DFT results

We ran BEEF-vdW on TiGa12 (Im-3, No. 204) and found that its volume per atom is 18.3 Å^3/atom.